{"compound": "Ge₃Si₂C", "space_group": "P3m1", "system": "(112̄0) slab, 9.2 Å slab", "method": "HSE", "calculated E_gap [eV]": 0.24}
{"compound": "CuCo₂Si₂", "space_group": "P4/mbm", "system": "Sn-on-Si substitution, on 1 of 12 sublattice sites", "method": "HSE", "electronic density of states near the Fermi level (within about 0.4 eV) [states/eV per atom]": 0.220}
{"compound": "Gd₂Ge₂O₇", "space_group": "P1", "system": "neutral Gd vacancy (site 1 of 4), supercell size: 44 atoms, reference: pure elements", "method": "GGA-PBEsol", "E_form [eV]": 13.71}
{"compound": "Hf₃Sc₅N₈", "space_group": "R3̄m", "system": "B-on-N substitution (next to 3 Hf and 3 Sc), on 1 of 16 sublattice sites", "method": "HSE03", "electronic density of states near the Fermi level (within about 0.4 eV) [states/eV per atom]": 0.144}
{"compound": "Al₅Rh₆Mn", "space_group": "Cmmm", "system": "(010) slab, 12.6 Å slab", "method": "GGA-PBEsol", "electronic density of states near the Fermi level (within about 0.2 eV) [states/eV per atom]": 0.467, "DOS spin polarization near EF [%]": 18.05, "maximum spin magnetic moment on a single atom [μB]": 3.403}
{"compound": "TiFr₄Se₄", "space_group": "I4̄2m", "system": "neutral Ti vacancy, supercell size: 36 atoms, reference: pure elements", "method": "HSE", "remark": "doubtful: it includes the strain energy of another functional's geometry", "E_form [eV]": 8.40}
{"compound": "HfSr₂Te₄", "space_group": "Pbam", "system": "(010) slab, 13.1 Å slab", "method": "HSE", "E_vac − E_CBM [eV]": 3.43}
{"compound": "InAl₃Fe₆Si₆", "space_group": "P1", "method": "HSE", "V/N [Å³ per atom]": 12.2}
{"compound": "CuPdAsO", "space_group": "P4/nmm", "system": "(100) slab, 7.8 Å slab", "method": "GGA-PBEsol", "E_vac − EF [eV]": 5.08}
{"compound": "Y2Rh3Cu", "space_group": "R-3m", "method": "rev-vdW-DF2", "electronic density of states near the Fermi level (within about 0.4 eV) [states/eV per atom]": 0.761}
{"compound": "InPt₄Sc₃", "space_group": "R3̄m", "system": "neutral Sc vacancy (14-fold site), simulation box of 32 atoms", "method": "r²SCAN", "electronic density of states near the Fermi level (within about 0.4 eV) [states/eV per atom]": 0.481}
{"compound": "PbCa₄Te₅", "space_group": "I4/mmm", "system": "(100) slab, 4.5 Å slab", "method": "r²SCAN", "average distance from each atom to its closest neighbor [angstrom]": 3.013, "height difference between the highest and lowest nuclei in the film [angstrom]": 2.963, "shortest interatomic distance [angstrom]": 2.981}
{"compound": "RbSbF₃Br", "space_group": "P1̄", "method": "r2SCAN+D4", "remark": "doubtful: it includes the strain energy of another functional's geometry", "formation energy [eV/atom]": -2.41}
{"compound": "ReNb₃Se₈", "system": "W-on-Nb substitution (site 3 of 3) in a sheet, on 1 of 9 sublattice sites", "method": "r²SCAN", "remark": "doubtful", "substitutional energy [eV]": 1.40}
{"compound": "tetragonal MoSrO₄", "system": "Sc-on-Sr substitution, on 1 of 4 sublattice sites", "method": "HSE", "calculated widest DOS gap near the Fermi level EF [eV]": 3.278, "calculated occupied-unoccupied gap [eV]": 0.390, "M_tot per cell [μB]": 1, "maximum spin magnetic moment on a single atom [μB]": 0.477}
{"compound": "Zr3AuC", "space_group": "Cmcm", "method": "GGA-PBEsol", "V/N [Å³ per atom]": 17.6}
{"compound": "Ni₂PdGe₂", "space_group": "Pm", "method": "GGA-PBEsol", "calculated E_gap [eV]": 0.00}
{"compound": "wolframite NbInO₄", "system": "Ir-on-Nb substitution, on 1 of 4 sublattice sites", "method": "r2SCAN+D3(BJ)-ATM", "substitutional energy [eV]": 8.34}
{"compound": "Ga₇Ca₂Ge", "space_group": "P4̄m2", "system": "neutral Ga vacancy (site 3 of 5), simulation box of 30 atoms", "method": "GGA-PBEsol", "electronic density of states near the Fermi level (within about 0.4 eV) [states/eV per atom]": 0.314}
{"compound": "ScTi2Ru3", "space_group": "P4/mmm", "system": "Au substituting for Ru (next to 6 Ru and 8 Ti), 1 in 12", "method": "r2SCAN+rVV10", "remark": "doubtful", "electronic density of states near the Fermi level (within about 0.4 eV) [states/eV per atom]": 0.304}
{"compound": "PbSn₂Cd₃As₃Sb₃", "space_group": "Cm", "method": "sX-LDA", "calculated E_gap [eV]": 0.00}
{"compound": "Zr₂Hf₆C₃N₅", "space_group": "Cm", "system": "neutral antisite Zr on the Hf sublattice (site 1 of 6), supercell size: 48 atoms, reference: pure elements", "method": "r²SCAN", "E_form [eV]": -0.16}
{"compound": "breyite (CaSiO3)", "space_group": "P-1", "system": "Se substituting for O (site 1 of 9), 1 in 36", "method": "SevenNet-l3i5 (machine-learned potential)", "substitutional energy [eV]": 5.00}
{"compound": "AlY₃", "space_group": "Pm3̄m", "system": "(311) slab, 8.5 Å slab", "method": "r2SCAN+SOC", "E_vac − EF [eV]": 3.14}
{"compound": "HfInAgS₄", "space_group": "Imma", "system": "Ge-on-In substitution, on 1 of 4 sublattice sites", "method": "vdW-DF2", "calculated widest DOS gap near the Fermi level EF [eV]": 0.670, "calculated occupied-unoccupied gap [eV]": 0.000}
{"compound": "V₂NiO₆", "space_group": "C2/c", "system": "(001) slab, 10.6 Å slab", "method": "r²SCAN", "E_vac − E_CBM [eV]": 6.22}
{"compound": "In₂TaTi", "space_group": "P4/mmm", "system": "(110) slab, 6.2 Å slab", "method": "GGA-PBEsol", "calculated E_gap [eV]": 0.00}
{"compound": "CdBaS₂", "space_group": "Pnma", "system": "(001) slab, 20.7 Å slab", "method": "HSE", "calculated E_gap [eV]": 2.48}
{"compound": "SnCa₂O₄", "space_group": "Pbam", "method": "HSE", "calculated widest DOS gap near the Fermi level EF [eV]": 4.545, "calculated occupied-unoccupied gap [eV]": 4.545, "observed": "band gap 5.05 eV"}
{"compound": "Sc₃SeS₂", "space_group": "Immm", "system": "(100) slab, 3.7 Å slab", "method": "GGA-PBEsol", "electronic density of states near the Fermi level (within about 0.2 eV) [states/eV per atom]": 0.719}
{"compound": "Bi₂Pd₃S₂", "space_group": "I2₁3", "system": "neutral Pd vacancy, simulation box of 28 atoms", "method": "LDA", "electronic density of states near the Fermi level (within about 0.4 eV) [states/eV per atom]": 0.312}
{"compound": "AgCu3", "space_group": "P4/nmm", "system": "(001) surface, 13.7 Å film", "method": "MACE-MPA-0 (machine-learned potential)", "E_surf [J m-2]": 0.73}